| formula | symmetry | case | method | remark | result |
|---|---|---|---|---|---|
| InB3N3P | #38 | - | PBEsol | - | near-Fermi-level density of states (DOS, window half-width ≈ 0.2 eV) 0.324 states/eV per atom |
| AuCuIn2 | #187 | - | HISS | - | near-Fermi-level density of states (DOS, window half-width ≈ 0.2 eV) 0.268 states/eV per atom |
| ScPt5As | #123 | - | SCAN+rVV10 | - | near-Fermi-level density of states (DOS, window half-width ≈ 0.2 eV) 0.193 states/eV per atom |
| Cu7Pd2 | P-31m | on the lattice of Ni7Pd2 | r2SCAN | - | near-Fermi-level density of states (DOS, window half-width ≈ 0.2 eV) 0.326 states/eV per atom |
| Ru2Co4Ni | R3m | - | optPBE-vdW | - | calculated bandgap energy 0.00 eV |
| Zr4TiTaN6 | Amm2 | - | PET-MAD-S 1.6 (machine-learned potential) | - | formation energy -1.83 eV atom⁻¹ |
| CrMoRu6 | #187 | uniaxial [11-20] strain of +2% | TM | - | near-Fermi-level density of states (DOS, window half-width ≈ 0.2 eV) 1.093 states/eV per atom |
| SbSe | #44 | (010) in-plane biaxial strain of -4.5% | HSE06+D3(BJ) | - | calculated bandgap energy 0.00 eV |
| B4NP2As | #156 | external pressure of 5 GPa | PBEsol | - | calculated bandgap energy 0.00 eV |
| Mo2GaC | #187 | shear strain of +1.5% between the [1-100] and [11-20] directions | PBEsol | - | mean Fermi velocity ⟨v_F⟩ 3.660 10⁵ m/s; energy relative to the unstrained structure 0.944 meV per atom; τ_shear 1.369 GPa |
| ZnBi2Te | #160 | keeping the ZnSb2Te lattice | BEEF-vdW | - | single-crystal elastic constant C44 10.01 GPa; Poisson's ratio ν_H in the Hill approximation 0.335 |
| KBaHgBi | F-43m | - | PBEsol | - | lowest Γ-point phonon frequency excluding acoustic modes (imaginary reported as negative) 38.04 1/cm; Δn (n_e − n_o) 0.000 |
| Ba2Pb2As2O | I4/mmm | on the lattice of Ba2Ca2As2O | HSE06 | - | calculated bandgap energy 0.00 eV |
| Ba2SeH2 | #139 | uniaxial [100] strain of +0.8% | HSE06 | - | calculated bandgap energy 2.96 eV |
| K2SnI6 | #225 | - | r2SCAN | - | mean atomic volume 43.6 Å³ per atom |
| Fe2MnPd | #225 | external pressure of 10 GPa | MS-PBEl | doubtful: the cell isn't fully relaxed | calculated bandgap energy 0.00 eV |